r²SCANh predicts that Dy2O2S in #164 (remark: 4f levels left out) has a calculated band gap Eg of 4.02 eV.
r²SCAN predicts that Y2Te3 in #70 has a κ_lat along the a axis at 300 K from the phonon Boltzmann equation in r2SCAN of 2.60 W m⁻¹ K⁻¹, a component of the lattice thermal conductivity tensor along b at 300 K (DFT-r2SCAN, BTE) of 2.78 W m⁻¹ K⁻¹, a c-axis κ_lat at 300 K from first-principles Boltzmann transport (r²SCAN) of 2.54 W m⁻¹ K⁻¹, a phonon mean free path at 50% cumulative lattice thermal conductivity at 300 K (BTE, r2SCAN) of 70.7 nm, an isotropic average of the lattice thermal conductivity tensor at 300 K without isotopic disorder (phonon Boltzmann equation, r2SCAN meta-GGA) of 2.66 W m⁻¹ K⁻¹ and a fractional four-phonon contribution to the inverse lifetime of heat-carrying phonons at 300 K from Boltzmann transport theory at the r2SCAN level of 5.0 %.